Relaxed structures from a DFT study of these cases:
- O on C's site with added H near the interface of SiO2 on the polar faces of 4H-SiC
- O on C's site near the interface of SiO2 on the polar faces of 4H-SiC

They can include metastable forms and reference structures, such as a clean host or a free molecule. Learned potentials proposed many of the starting structures, and made any amorphous part.

A periodic cell (C90H8O64Si120, charge +1, net moment 1 μB), relaxed in r2SCAN:
282
Lattice="11.0972 0 0 -0.4268 11.089 0 -0.8096 0.6209 25.9901" pbc="T T T"
C 4.06 4.644 0.496
C 4.93 1.643 0.641
C 3.17 7.635 0.62
C 7.96 1.05 0.728
C 0.971 5.31 0.719
C 6.157 6.874 0.694
C 8.276 9.036 0.697
C 10.85 0.12 0.757
C 1.885 2.391 0.751
C 10.011 3.06 0.777
C 7.032 3.899 0.77
C 9.184 6.076 0.806
C 0.184 8.299 0.797
C 5.302 9.826 0.778
C 2.317 10.57 0.751
Si 3.625 2.908 1.221
Si 2.753 5.863 1.156
Si 6.594 2.184 1.336
Si 5.737 5.141 1.281
Si 7.853 7.331 1.341
Si 4.876 8.095 1.323
Si 1.897 8.829 1.333
Si 7.033 10.33 1.258
Si 1.458 0.67 1.368
Si 0.604 3.588 1.37
Si 8.737 4.327 1.377
Si -0.225 6.595 1.424
Si 9.983 9.508 1.367
Si 4.032 11.053 1.352
Si 9.633 1.373 1.483
C 2.75 5.855 3.118
C 6.594 2.161 3.229
C 3.619 2.909 3.156
C 5.728 5.124 3.187
C 7.875 7.33 3.228
C 4.877 8.084 3.214
C 1.907 8.817 3.228
C 7.033 10.322 3.186
C 4.034 11.047 3.237
C 1.469 0.678 3.254
C 9.602 1.397 3.323
C 0.618 3.618 3.254
C 8.736 4.367 3.254
C -0.22 6.583 3.281
C 10 9.531 3.254
Si 6.17 0.439 3.849
Si 3.184 1.189 3.845
Si 5.31 3.399 3.825
Si 2.339 4.138 3.805
Si 7.438 5.605 3.842
Si 4.447 6.353 3.812
Si 1.497 7.084 3.84
Si 6.591 8.581 3.826
Si 0.21 1.905 3.908
Si 8.3 2.643 3.874
Si 10.446 4.855 3.878
Si 9.582 7.814 3.878
Si 3.607 9.321 3.86
Si 0.618 10.036 3.87
Si 8.725 10.76 3.887
C 5.313 3.395 5.734
C 2.341 4.14 5.725
C 7.443 5.607 5.739
C 4.453 6.358 5.724
C 1.494 7.087 5.743
C 6.589 8.575 5.733
C 6.17 0.43 5.753
C 3.183 1.186 5.759
C 0.202 1.906 5.79
C 8.302 2.644 5.761
C 10.446 4.861 5.762
C 9.585 7.817 5.766
C 3.608 9.323 5.769
C 0.621 10.039 5.771
C 8.723 10.764 5.775
Si 6.592 2.155 6.35
Si 5.73 5.127 6.346
Si 1.479 0.676 6.395
Si 9.58 1.404 6.374
Si 3.61 2.912 6.358
Si 0.639 3.639 6.369
Si 8.732 4.375 6.359
Si 2.761 5.859 6.37
Si -0.215 6.59 6.363
Si 7.865 7.338 6.355
Si 4.885 8.08 6.368
Si 1.906 8.811 6.386
Si 10.01 9.54 6.392
Si 7.014 10.285 6.387
Si 4.038 11.048 6.389
C 6.593 2.153 8.248
C 8.74 4.372 8.242
C 5.728 5.13 8.238
C -0.209 6.593 8.245
C 7.862 7.344 8.238
C 1.478 0.676 8.294
C 9.575 1.401 8.254
C 3.609 2.913 8.275
C 0.647 3.637 8.255
C 2.757 5.858 8.275
C 4.883 8.083 8.27
C 1.909 8.812 8.284
C 10.01 9.543 8.283
C 7.009 10.288 8.288
C 4.04 11.064 8.335
Si 4.898 1.721 8.843
Si 10.042 3.114 8.844
Si 7.006 3.89 8.822
Si 9.166 6.129 8.825
Si 7.874 0.922 8.897
Si 1.906 2.405 8.907
Si 4.034 4.64 8.905
Si 1.052 5.356 8.908
Si 6.165 6.849 8.888
Si 3.186 7.579 8.919
Si 0.196 8.309 8.905
Si 8.296 9.055 8.904
Si 5.308 9.795 8.935
Si 2.325 10.532 8.929
Si -0.669 11.272 8.907
O 4.977 2.025 10.662
C 10.06 3.092 10.71
C 7.005 3.877 10.676
C 9.162 6.128 10.677
C 7.834 0.93 10.81
C 1.944 2.392 10.816
C 4.039 4.632 10.819
C 1.05 5.339 10.823
C 6.167 6.83 10.788
C 3.185 7.567 10.83
C 0.178 8.286 10.799
C 8.287 9.054 10.803
C 5.31 9.758 10.842
C 2.29 10.497 10.819
C -0.682 11.278 10.803
Si 8.752 4.371 11.103
Si 1.463 0.667 11.424
Si 6.657 2.224 11.428
Si 5.778 5.109 11.394
Si -0.264 6.557 11.409
Si 7.879 7.304 11.399
Si 1.874 8.772 11.446
Si 10.006 9.54 11.409
Si 9.575 1.429 11.458
Si 3.578 2.966 11.489
Si 0.612 3.618 11.462
Si 2.754 5.853 11.466
Si 4.894 8.038 11.489
Si 7.008 10.276 11.456
Si 3.944 10.752 11.635
C 8.733 4.33 12.827
C 1.467 0.665 13.274
C 6.574 2.156 13.326
C 5.811 5.069 13.271
C -0.297 6.517 13.314
C 7.894 7.262 13.296
C 1.859 8.769 13.321
C 10.007 9.551 13.278
C 7.008 10.27 13.338
C 9.568 1.442 13.433
C 3.599 2.889 13.415
C 0.561 3.608 13.412
C 2.777 5.842 13.371
C 4.911 8.03 13.431
C 3.993 10.912 13.502
Si 7.629 5.429 13.807
Si 8.342 2.867 13.874
Si 10.185 4.777 13.864
Si 4.549 6.277 13.947
Si 1.404 7.047 13.927
Si 9.588 7.806 13.867
Si 0.608 10.029 13.908
Si 8.718 10.765 13.946
Si 6.154 0.406 13.974
Si 3.151 1.125 13.974
Si 0.213 1.859 14.008
Si 5.342 3.404 13.955
Si 2.24 4.179 14.043
Si 6.654 8.512 13.986
Si 3.533 9.158 14.098
C 8.693 4.383 15.153
H 1.248 7.098 15.375
O 9.532 7.942 15.495
O 0.679 10.213 15.548
O 6.084 0.475 15.584
O 2.937 1.067 15.603
O 5.5 3.587 15.583
O 4.784 6.121 15.57
O 6.984 8.559 15.613
O 8.727 10.515 15.575
O 0.41 1.647 15.665
O 2.009 4.433 15.66
O 3.292 8.856 15.697
Si 1.526 0.547 16.245
H 8.664 4.409 16.24
Si 8.483 9.005 16.156
Si 5.181 4.867 16.536
H 10.393 1.747 17.118
Si 2.394 5.071 17.119
O 2.426 6.686 17.136
Si 6.22 0.741 17.163
Si 3.054 8.185 17.171
O 7.449 1.772 17.336
O 3.878 4.508 17.418
O 6.278 5.235 17.653
O 8.759 8.961 17.718
O 4.88 1.447 17.754
O 4.523 8.136 17.827
O 6.051 10.377 17.847
O 1.24 11.486 17.838
O 10.012 1.506 17.973
O 2.059 9.061 18.098
O 1.485 4.503 18.325
Si 8.607 2.145 18.403
O 8.737 3.769 18.509
Si 5.571 9.042 18.648
O 8.96 6.479 18.701
O 6.782 8.048 19.038
Si 8.395 7.981 18.953
Si 1.473 10.306 18.961
Si 4.558 2.194 19.166
O 2.995 2.568 19.313
Si 5.892 5.014 19.26
O 5.492 3.462 19.432
Si 8.716 5.07 19.482
Si 1.874 3.662 19.675
H 4.841 5.918 19.716
O 0.05 10.027 19.657
O 8.149 1.454 19.792
O 4.864 9.534 19.998
O 7.24 5.217 20.132
O 0.523 2.959 20.227
O 2.51 10.644 20.179
O 4.982 1.134 20.299
O 9.042 8.588 20.288
O 9.817 4.86 20.638
Si 4.062 10.741 20.687
Si 10.082 9.698 20.829
O 2.42 4.645 20.873
Si 8.658 1.168 21.294
Si -0.52 3.593 21.311
O 9.243 10.99 21.324
O 9.504 2.481 21.746
O 1.052 6.705 21.748
O -0.227 9.037 22.08
O 7.34 0.929 22.222
Si 1.646 5.252 22.172
O 4.516 10.65 22.239
O 0.406 4.224 22.506
Si 0.198 7.645 22.754
Si 5.614 11.519 23.075
O 9.966 6.805 23.196
O 2.534 5.518 23.5
O 5.21 1.569 23.832
O 1.145 7.921 24.046
O 8.828 4.473 24.096
O 4.117 3.71 24.222
O 9.768 2.045 24.317
O 5.084 6 24.308
O 3.938 8.193 24.264
O 6.682 8.253 24.275
O 2.388 10.128 24.329
O 8.707 10.386 24.329
O 6.155 10.66 24.321
O -0.003 11.244 24.328
O 2.613 1.6 24.365
Si 9.591 5.888 24.464
Si 3.681 5.187 24.597
Si 4.07 2.214 24.745
Si 5.323 7.524 24.812
Si 2.443 8.571 24.758
Si 7.318 9.678 24.832
Si 1.497 11.33 24.895
Si 9.632 11.636 24.88
Si 8.795 3.134 25.038
O 7.443 2.151 25.321
O -0.093 5.67 25.28
O 8.555 6.78 25.35
H 0.993 3.022 25.646
H 6.253 4.507 25.665
H -0.643 8.874 25.691
H 4.459 10.457 25.676

A periodic cell (C90H8O64Si120), relaxed in r2SCAN:
282
Lattice="11.0972 0 0 -0.4268 11.089 0 -0.8096 0.6209 25.9901" pbc="T T T"
C 4.085 4.639 0.5
C 4.954 1.64 0.639
C 3.195 7.63 0.62
C 10.879 0.113 0.749
C 7.987 1.045 0.721
C 1.912 2.386 0.75
C 0.998 5.306 0.719
C 6.182 6.869 0.689
C 8.302 9.031 0.689
C 2.343 10.564 0.748
C 10.041 3.056 0.772
C 7.059 3.896 0.761
C 9.21 6.074 0.8
C 0.211 8.294 0.794
C 5.328 9.822 0.773
Si 3.65 2.903 1.228
Si 2.779 5.858 1.165
Si 6.622 2.18 1.331
Si 5.764 5.136 1.283
Si 7.879 7.327 1.34
Si 4.902 8.091 1.324
Si 1.922 8.823 1.337
Si 7.059 10.325 1.257
Si 1.486 0.665 1.37
Si 0.633 3.583 1.373
Si 8.765 4.326 1.37
Si -0.198 6.591 1.425
Si 10.01 9.503 1.366
Si 4.058 11.048 1.352
Si 9.663 1.366 1.477
C 2.778 5.848 3.121
C 6.626 2.158 3.218
C 3.647 2.903 3.154
C 8.768 4.369 3.24
C 5.755 5.12 3.182
C 7.903 7.326 3.223
C 4.903 8.08 3.209
C 1.934 8.812 3.228
C 10.029 9.526 3.249
C 7.062 10.316 3.177
C 4.062 11.043 3.231
C 1.5 0.672 3.252
C 9.638 1.389 3.308
C 0.651 3.614 3.252
C -0.191 6.58 3.279
Si 6.199 0.434 3.843
Si 5.337 3.395 3.826
Si 2.373 4.13 3.819
Si 7.466 5.601 3.839
Si 4.474 6.35 3.816
Si 1.526 7.079 3.848
Si 6.617 8.577 3.826
Si 3.215 1.185 3.853
Si 0.244 1.9 3.908
Si 8.342 2.642 3.854
Si 10.479 4.851 3.877
Si 9.609 7.81 3.879
Si 3.635 9.317 3.864
Si 0.647 10.032 3.876
Si 8.754 10.755 3.884
C 6.202 0.427 5.733
C 8.358 2.647 5.717
C 5.345 3.39 5.723
C 2.382 4.126 5.738
C 7.469 5.602 5.732
C 4.477 6.356 5.723
C 1.524 7.081 5.748
C 6.613 8.571 5.726
C 3.216 1.18 5.76
C 0.241 1.901 5.783
C 10.483 4.859 5.756
C 9.61 7.812 5.764
C 3.636 9.321 5.764
C 0.649 10.036 5.774
C 8.751 10.76 5.767
Si 6.65 2.158 6.308
Si 8.768 4.371 6.345
Si 5.751 5.121 6.347
Si 1.516 0.674 6.406
Si 9.618 1.404 6.361
Si 3.658 2.889 6.401
Si 0.676 3.632 6.377
Si 2.791 5.847 6.387
Si -0.187 6.586 6.367
Si 7.887 7.333 6.354
Si 4.907 8.08 6.373
Si 1.936 8.808 6.394
Si 10.034 9.537 6.394
Si 7.037 10.283 6.382
Si 4.073 11.049 6.403
C 6.708 2.169 8.138
C 9.626 1.397 8.232
C 8.778 4.38 8.221
C 5.738 5.125 8.231
C -0.188 6.592 8.245
C 7.874 7.339 8.232
C 1.511 0.674 8.304
C 3.676 2.871 8.318
C 0.682 3.629 8.259
C 2.783 5.84 8.294
C 4.9 8.081 8.277
C 1.932 8.81 8.289
C 10.027 9.539 8.281
C 7.027 10.285 8.275
C 4.078 11.061 8.315
Si 10.065 3.113 8.837
Si 7.04 3.892 8.777
Si 9.183 6.129 8.819
Si 7.925 0.924 8.862
Si 5.099 1.706 8.935
Si 1.949 2.401 8.941
Si 4.052 4.591 8.934
Si 1.069 5.349 8.915
Si 6.171 6.841 8.886
Si 3.202 7.567 8.926
Si 0.213 8.308 8.905
Si 8.303 9.052 8.898
Si 5.313 9.81 8.937
Si 2.366 10.538 8.935
Si -0.639 11.268 8.904
C 6.979 3.884 10.625
C 10.02 3.098 10.699
C 9.147 6.125 10.669
C 7.887 0.909 10.771
C 1.032 5.337 10.83
C 6.136 6.836 10.788
C 3.176 7.546 10.84
C 0.163 8.283 10.799
C 8.263 9.043 10.796
C 2.267 10.483 10.828
C -0.694 11.265 10.799
C 1.833 2.404 10.852
C 4.021 4.528 10.859
C 5.252 9.845 10.858
Si 8.71 4.362 11.084
Si 6.545 2.148 11.197
Si 1.423 0.658 11.432
Si 9.562 1.425 11.439
Si 5.751 5.08 11.387
Si -0.284 6.554 11.409
Si 7.857 7.297 11.391
Si 1.853 8.761 11.443
Si 9.982 9.536 11.402
Si 6.995 10.293 11.438
O 4.322 1.497 11.45
Si 0.547 3.625 11.467
Si 2.743 5.815 11.481
Si 4.872 8.069 11.486
Si 3.874 10.917 11.625
Si 3.426 2.894 11.65
C 8.691 4.339 12.806
C 6.518 2.153 13.244
C 1.434 0.665 13.292
C 5.776 5.069 13.263
C -0.329 6.517 13.316
C 7.862 7.263 13.291
C 1.835 8.772 13.323
C 9.978 9.549 13.273
C 6.985 10.275 13.327
C 9.534 1.445 13.416
C 0.508 3.619 13.429
C 2.738 5.845 13.388
C 4.882 8.038 13.43
C 3.957 10.914 13.504
C 3.491 2.94 13.563
Si 8.271 2.857 13.814
Si 7.587 5.426 13.796
Si 6.126 0.425 13.944
Si 5.301 3.397 13.941
Si 10.132 4.772 13.862
Si 4.518 6.278 13.935
Si 1.372 7.054 13.927
Si 9.555 7.805 13.86
Si 0.575 10.028 13.91
Si 8.688 10.772 13.93
Si 3.11 1.131 14.025
Si 0.17 1.865 14.008
Si 6.628 8.521 13.974
Si 2.171 4.202 14.106
Si 3.51 9.171 14.094
C 8.635 4.371 15.131
H 1.221 7.123 15.377
O 9.502 7.945 15.492
O 6.076 0.515 15.563
O 5.519 3.591 15.575
O 4.757 6.125 15.562
O 6.958 8.573 15.608
O 0.622 10.195 15.559
O 8.704 10.525 15.566
O 2.901 1.014 15.651
O 0.372 1.642 15.671
O 1.878 4.499 15.709
O 3.277 8.892 15.7
Si 8.459 9.017 16.142
H 8.597 4.39 16.217
Si 1.469 0.528 16.256
Si 5.159 4.865 16.513
Si 6.204 0.769 17.14
H 10.367 1.761 17.094
Si 2.362 5.107 17.137
O 2.422 6.72 17.158
Si 3.05 8.216 17.166
O 7.428 1.799 17.344
O 3.841 4.501 17.38
O 6.24 5.249 17.646
O 4.864 1.466 17.747
O 8.742 8.977 17.709
O 4.521 8.161 17.815
O 6.039 10.406 17.833
O 1.179 11.489 17.855
O 9.999 1.54 17.962
O 2.066 9.09 18.108
Si 8.593 2.166 18.4
O 1.483 4.563 18.379
O 8.716 3.789 18.524
Si 5.562 9.073 18.633
O 8.943 6.5 18.711
Si 8.38 8.005 18.948
O 6.768 8.078 19.04
Si 1.459 10.32 18.969
Si 4.539 2.212 19.155
Si 5.863 5.037 19.249
O 2.972 2.576 19.308
O 5.46 3.487 19.433
Si 8.691 5.091 19.49
Si 1.87 3.681 19.695
H 4.811 5.94 19.706
O 0.045 10.016 19.672
O 8.153 1.464 19.791
O 4.849 9.563 19.983
O 7.209 5.243 20.127
O 0.51 2.987 20.239
O 2.495 10.671 20.188
O 4.969 1.159 20.295
O 9.02 8.609 20.29
O 9.787 4.882 20.653
Si 4.051 10.766 20.682
Si 10.073 9.703 20.838
O 2.435 4.631 20.91
Si 8.66 1.181 21.293
Si -0.536 3.619 21.319
O 9.251 11.006 21.332
O 9.495 2.499 21.75
O 1.071 6.712 21.754
O -0.237 9.035 22.086
O 7.342 0.935 22.215
Si 1.652 5.256 22.192
O 4.516 10.666 22.232
O 0.393 4.246 22.515
Si 0.21 7.649 22.758
Si 5.622 11.52 23.073
O 9.985 6.8 23.195
O 2.535 5.52 23.523
O 5.229 1.57 23.839
O 1.16 7.932 24.044
O 8.854 4.469 24.093
O 4.123 3.708 24.214
O 9.802 2.041 24.312
O 5.097 5.995 24.303
O 3.957 8.188 24.26
O 6.701 8.248 24.268
O 2.415 10.125 24.328
O 8.725 10.388 24.32
O 6.171 10.649 24.306
O 0.022 11.231 24.322
O 2.632 1.594 24.361
Si 9.615 5.884 24.466
Si 3.696 5.183 24.606
Si 4.085 2.214 24.748
Si 5.343 7.518 24.811
Si 2.465 8.569 24.761
Si 7.338 9.674 24.827
Si 1.52 11.323 24.897
Si 9.658 11.63 24.877
Si 8.827 3.128 25.035
O 7.476 2.144 25.311
O -0.067 5.671 25.278
O 8.58 6.781 25.343
H 1.021 3.017 25.645
H 6.279 4.507 25.657
H -0.615 8.869 25.688
H 4.482 10.452 25.671

A periodic cell (C90H8O64Si120, charge +1, net moment 1 μB), relaxed in r2SCAN:
282
Lattice="11.0972 0 0 -0.4268 11.089 0 -0.8096 0.6209 25.9901" pbc="T T T"
C 4.063 4.634 0.491
C 4.93 1.633 0.63
C 3.173 7.623 0.611
C 10.851 0.106 0.744
C 7.962 1.036 0.716
C 1.885 2.379 0.741
C 0.973 5.298 0.712
C 6.162 6.861 0.682
C 8.279 9.021 0.687
C 2.317 10.556 0.739
C 10.013 3.047 0.768
C 7.034 3.887 0.759
C 9.185 6.064 0.8
C 0.183 8.284 0.787
C 5.304 9.812 0.766
Si 2.755 5.852 1.149
Si 3.625 2.897 1.212
Si 7.036 10.316 1.246
Si 6.597 2.172 1.323
Si 5.741 5.129 1.273
Si 7.856 7.317 1.335
Si 4.88 8.081 1.311
Si 1.896 8.814 1.321
Si 4.033 11.039 1.337
Si 1.459 0.657 1.356
Si 0.604 3.575 1.362
Si 8.739 4.315 1.369
Si -0.224 6.582 1.419
Si 9.984 9.495 1.359
Si 9.635 1.359 1.472
C 3.619 2.897 3.144
C 2.752 5.843 3.11
C 1.468 0.664 3.241
C 6.598 2.149 3.214
C 0.617 3.606 3.245
C 8.738 4.357 3.245
C 5.731 5.111 3.178
C 7.878 7.316 3.223
C 4.882 8.066 3.199
C 1.903 8.801 3.214
C 10.002 9.517 3.246
C 7.038 10.306 3.173
C 4.035 11.031 3.22
C 9.606 1.382 3.311
C -0.22 6.569 3.278
Si 6.175 0.424 3.829
Si 3.183 1.175 3.826
Si 5.312 3.387 3.812
Si 2.337 4.128 3.793
Si 7.44 5.591 3.838
Si 4.45 6.338 3.805
Si 1.498 7.07 3.835
Si 6.593 8.568 3.818
Si 3.607 9.297 3.835
Si 0.212 1.892 3.901
Si 8.308 2.632 3.859
Si 10.446 4.841 3.876
Si 9.584 7.801 3.874
Si 0.62 10.023 3.861
Si 8.728 10.748 3.879
C 6.175 0.413 5.726
C 3.182 1.17 5.733
C 8.314 2.634 5.738
C 5.316 3.382 5.718
C 2.336 4.132 5.706
C 7.444 5.593 5.739
C 4.457 6.34 5.721
C 1.494 7.072 5.742
C 6.592 8.563 5.728
C 3.606 9.288 5.729
C 0.204 1.895 5.785
C 10.444 4.848 5.764
C 9.586 7.806 5.764
C 0.624 10.028 5.766
C 8.726 10.753 5.769
Si 6.604 2.141 6.317
Si 3.606 2.899 6.332
Si 5.732 5.108 6.346
Si 4.035 11.011 6.331
Si 1.485 0.667 6.387
Si 9.582 1.394 6.371
Si 0.642 3.627 6.368
Si 8.73 4.359 6.36
Si 2.764 5.842 6.368
Si -0.215 6.577 6.363
Si 7.866 7.326 6.353
Si 4.886 8.065 6.355
Si 1.91 8.796 6.375
Si 10.012 9.53 6.388
Si 7.016 10.277 6.378
C 6.622 2.14 8.193
C 3.597 2.905 8.229
C 5.729 5.108 8.247
C -0.211 6.582 8.249
C 7.863 7.334 8.239
C 4.028 10.987 8.223
C 1.485 0.671 8.293
C 9.578 1.392 8.258
C 0.65 3.626 8.261
C 8.732 4.356 8.254
C 2.764 5.839 8.283
C 4.888 8.066 8.267
C 1.911 8.799 8.281
C 10.012 9.538 8.282
C 7.012 10.285 8.286
Si 4.896 1.648 8.658
Si 10.043 3.106 8.849
Si 6.993 3.853 8.829
Si 9.163 6.115 8.826
Si 7.869 0.925 8.901
Si 1.923 2.401 8.913
Si 4.036 4.598 8.908
Si 1.056 5.346 8.908
Si 6.165 6.833 8.886
Si 3.191 7.565 8.913
Si 0.2 8.304 8.898
Si 8.296 9.049 8.901
Si 5.304 9.792 8.908
Si 2.341 10.527 8.902
Si -0.663 11.268 8.905
C 10.059 3.092 10.72
C 6.952 3.821 10.701
C 9.155 6.116 10.683
C 7.832 0.936 10.837
C 1.951 2.397 10.843
C 4.051 4.567 10.84
C 1.054 5.342 10.827
C 6.161 6.839 10.794
C 3.197 7.562 10.83
C 0.198 8.305 10.797
C 8.29 9.052 10.805
C 5.295 9.832 10.836
C 2.354 10.558 10.813
C -0.676 11.28 10.808
Si 8.732 4.347 11.117
Si 1.465 0.677 11.431
O 4.866 1.662 11.35
Si 5.769 5.101 11.414
Si -0.257 6.564 11.408
Si 7.88 7.303 11.402
Si 1.903 8.799 11.435
Si 10.011 9.546 11.41
Si 9.581 1.434 11.472
Si 0.613 3.626 11.472
Si 2.761 5.836 11.473
Si 4.894 8.069 11.482
Si 7.02 10.281 11.462
Si 6.646 2.185 11.55
Si 3.566 2.935 11.611
Si 4.005 10.96 11.577
C 8.731 4.334 12.843
C 1.476 0.68 13.287
C 5.814 5.083 13.295
C -0.288 6.538 13.31
C 7.899 7.273 13.299
C 1.878 8.801 13.31
C 10.014 9.561 13.281
C 7.019 10.282 13.35
C 6.626 2.182 13.444
C 0.564 3.628 13.425
C 2.78 5.859 13.38
C 4.915 8.059 13.425
C 9.582 1.454 13.451
C 3.573 2.932 13.525
C 4.014 10.972 13.456
Si 7.638 5.444 13.822
Si 8.37 2.888 13.931
Si 10.195 4.8 13.866
Si 1.416 7.077 13.916
Si 9.593 7.819 13.87
Si 0.613 10.046 13.912
Si 6.175 0.418 14.018
Si 3.15 1.145 14.016
Si 0.223 1.876 14.018
Si 5.351 3.428 14.022
Si 4.55 6.303 13.952
Si 6.662 8.525 13.989
Si 8.73 10.776 13.957
Si 2.228 4.211 14.091
Si 3.548 9.202 14.078
C 8.73 4.422 15.173
H 1.259 7.152 15.362
O 9.534 7.95 15.5
O 6.047 0.42 15.622
O 2.948 1.024 15.638
O 5.519 3.643 15.642
O 4.783 6.171 15.579
O 6.985 8.564 15.618
O 0.662 10.216 15.555
O 8.731 10.519 15.586
O 0.427 1.666 15.674
O 1.959 4.498 15.694
O 3.312 8.932 15.683
Si 8.482 9.008 16.163
Si 1.515 0.545 16.263
H 8.718 4.468 16.259
Si 5.173 4.933 16.569
H 10.406 1.797 17.132
Si 2.374 5.138 17.14
O 2.419 6.754 17.127
Si 6.22 0.742 17.188
Si 3.069 8.244 17.155
O 7.447 1.78 17.322
O 3.858 4.574 17.43
O 6.258 5.307 17.695
O 8.744 8.959 17.727
O 4.881 1.453 17.772
O 4.539 8.17 17.805
O 6.079 10.398 17.896
O 1.207 11.509 17.857
O 10.009 1.537 17.974
O 2.087 9.118 18.093
Si 8.596 2.159 18.401
O 1.478 4.574 18.357
O 8.708 3.783 18.519
O 8.941 6.484 18.711
Si 5.568 9.06 18.668
Si 8.381 7.987 18.968
Si 1.464 10.331 18.975
O 6.769 8.061 19.074
Si 4.55 2.214 19.172
O 2.987 2.6 19.291
Si 5.879 5.043 19.297
O 5.486 3.484 19.426
Si 8.701 5.079 19.498
Si 1.873 3.693 19.68
O 0.044 10.015 19.657
O 8.14 1.455 19.784
H 4.826 5.93 19.778
O 4.822 9.548 19.997
O 0.524 2.979 20.221
O 7.232 5.229 20.165
O 2.486 10.677 20.201
O 4.96 1.159 20.316
O 9.035 8.589 20.3
O 9.812 4.869 20.642
Si 4.042 10.763 20.698
Si 10.079 9.699 20.834
O 2.43 4.649 20.892
Si 8.655 1.173 21.287
Si -0.521 3.602 21.309
O 9.244 10.997 21.318
O 9.502 2.486 21.733
O 1.048 6.706 21.747
O -0.231 9.039 22.085
O 7.34 0.93 22.216
Si 1.644 5.257 22.181
O 4.513 10.659 22.243
O 0.403 4.227 22.508
Si 0.192 7.644 22.754
Si 5.618 11.521 23.076
O 9.961 6.801 23.192
O 2.527 5.529 23.51
O 5.22 1.574 23.832
O 1.139 7.916 24.046
O 8.83 4.463 24.087
O 4.096 3.702 24.206
O 9.772 2.033 24.305
O 5.085 5.986 24.299
O 3.939 8.178 24.255
O 6.681 8.244 24.26
O 2.392 10.114 24.318
O 8.709 10.373 24.317
O 6.16 10.652 24.314
O -0.001 11.231 24.315
O 2.616 1.583 24.351
Si 9.589 5.879 24.458
Si 3.68 5.18 24.595
Si 4.067 2.208 24.736
Si 5.326 7.511 24.802
Si 2.444 8.559 24.751
Si 7.32 9.665 24.822
Si 1.499 11.315 24.883
Si 9.634 11.623 24.868
Si 8.8 3.122 25.028
O 7.45 2.137 25.309
O -0.095 5.662 25.274
O 8.551 6.769 25.343
H 0.993 3.012 25.635
H 6.257 4.499 25.654
H -0.649 8.856 25.682
H 4.462 10.442 25.663
